Simulation summary

Task: estimate the r2SCAN result for a freestanding sheet of MoSSe.
Answer: reciprocal of the direction-averaged inverse hole effective mass 3.405 mₑ

Q: What does r2SCAN give for lanthanum aluminum oxide (space group Imma) (+3.6% equibiaxial strain in (001)) (remark: doubtful)?
A: The reciprocal of the direction-averaged inverse hole effective mass is 1.626 mₑ.